DFT results

Calculations on a sheet of Pb3CSe in P3m1 (2 layers) with rev-vdW-DF2 yield a cleavage energy of 0.48 J/m2. With r2SCAN meta-GGA, we obtain for Sn₂Si₄C₅Ge in #156 an E_form of 0.36 eV per atom.